DFT results

Q: What does r²SCAN-D4//ωB97X-D3(BJ) give for the gas-phase dissociation Mo(C6H6)(CO)3 → Mo(CO)3 + C6H6 (remark: not checked against measurements)?
A: The BDE at 0 K is 2.50 eV.

Q: What does CCSD(T)//ωB97X-D3(BJ) give for the reaction SnH(NH$_{2}$)(g) → SnH(g) + NH$_{2}$(g) (remark: not checked against measurements)?
A: The BDE at 0 K is 3.20 eV.

Task: estimate the PBE0-D3(BJ)//ωB97X-D3(BJ) result for the reaction As(NH$_{2}$)$_{3}$(g) → As(NH$_{2}$)$_{2}$(g) + NH$_{2}$(g) (remark: not checked against measurements).
Answer: BDE at 0 K 2.90 eV

Task: estimate the B2GP-PLYP-D3(BJ)//ωB97X-D3(BJ) result for the gas-phase dissociation HfCp2 → HfCp + Cp (remark: not checked against measurements; a ground state's spin is unsure; spin-contaminated).
Answer: BDE at 0 K 4.77 eV

Task: estimate the ωB97M-V//ωB97X-D3(BJ) result for the gas-phase dissociation Co(CO)(NO)(CNMe) → Co(CO)(NO) + CNMe (CNMe: methyl isocyanide) (remark: not checked against measurements; spin-contaminated).
Answer: BDE at 0 K 1.46 eV

Task: estimate the PBE0-D3(BJ)//ωB97X-D3(BJ) result for the gas-phase dissociation TiFCl3 → TiFCl2 + Cl (remark: not checked against measurements).
Answer: BDE at 0 K 3.83 eV

Task: estimate the ωB97M-V//ωB97X-D3(BJ) result for the I + F dissociation channel of the isolated IF molecule (remark: not checked against measurements).
Answer: BDE at 0 K 2.65 eV

Q: What does PBE0-D3(BJ)//ωB97X-D3(BJ) give for the gas-phase dissociation SiCl3(SH) → SiCl3 + SH (remark: not checked against measurements)?
A: The BDE at 0 K is 3.71 eV.

Q: What does B2GP-PLYP-D3(BJ)//ωB97X-D3(BJ) give for the Mn + O dissociation channel of the isolated MnO molecule (remark: not checked against measurements)?
A: The BDE at 0 K is 3.22 eV.

Q: What does CCSD(T)//ωB97X-D3(BJ) give for the gas-phase dissociation 1-C4H8 → allyl + CH3 (parent molecule: 1-butene, allyl: allyl radical) (remark: not checked against measurements)?
A: The BDE at 0 K is 3.16 eV.

Q: What does PBE0-D3(BJ)//ωB97X-D3(BJ) give for the gas-phase dissociation SiH2(NMe3) → SiH2 + NMe3 (remark: not checked against measurements)?
A: The BDE at 0 K is 1.46 eV.

Task: estimate the CCSD(T)//ωB97X-D3(BJ) result for the reaction CH$_{2}$FCF$_{3}$(g) → CF$_{3}$(g) + CH$_{2}$F(g) (parent molecule: 1,1,1,2-tetrafluoroethane) (remark: not checked against measurements).
Answer: BDE at 0 K 4.18 eV

Q: What does r²SCAN-D4//ωB97X-D3(BJ) give for the gas-phase dissociation Mo(MeCp)(CO)(NO) → Mo(CO)(NO) + MeCp (remark: not checked against measurements; the double hybrid and the other functionals disagree; a ground state's spin is unsure)?
A: The BDE at 0 K is 4.28 eV.

Task: estimate the CCSD(T)//ωB97X-D3(BJ) result for H atom loss from gaseous GeH$_{2}$(OH)$_{2}$ to form GeH(OH)$_{2}$ (remark: not checked against measurements).
Answer: BDE at 0 K 3.57 eV

Task: estimate the r²SCAN-D4//ωB97X-D3(BJ) result for the splitting of a free FSO3H molecule into neutral OSFO2 and H fragments (parent molecule: fluorosulfonic acid) (remark: not checked against measurements).
Answer: BDE at 0 K 4.26 eV

Task: estimate the ωB97M-V//ωB97X-D3(BJ) result for the gas-phase dissociation Mg(NHMe)2 → Mg(NHMe) + NHMe (remark: not checked against measurements).
Answer: BDE at 0 K 3.23 eV